Calculated properties

monoclinic hafnia, scandium atom occupying a hafnium lattice site next to interstitial copper, charge +1, spin 1/2, about C1 symmetry, nucleus: Cu with 4 O at 1.90 to 1.93 Å, 1 Sc at 2.51 Å and 1 Hf at 2.59 Å, part of the defect and with the most spin / DD-PBE0 on HSE06 geometries (remark: transition-metal guests' couplings missed their lab check; the orbital term is left out, and may be large) / axial ⁶³Cu hyperfine coupling b (A∥ = a + 2b) -255 MHz